Calculations on a MoSe2/MoSi2N4 van der Waals heterostructure with r2SCAN+rVV10 with HSE06 band edges yield a conduction band offset (top layer relative to the bottom layer) of -0.206 eV.
With r2SCAN+rVV10 with HSE06 band edges, we obtain for a MoO3/PdSe2 van der Waals heterostructure (remark: unreliable, as it has next to no gap) a conduction band offset (top layer relative to the bottom layer) of -1.48 eV.
Calculations on ZrSSe on MoSe2 with r2SCAN+rVV10 with HSE06 band edges yield a conduction band offset (top layer relative to the bottom layer) of -1.08 eV.
Calculations on a ZrSe2/PdS2 van der Waals heterostructure with r2SCAN+rVV10 with HSE06 band edges yield a conduction band offset (top layer relative to the bottom layer) of -0.875 eV.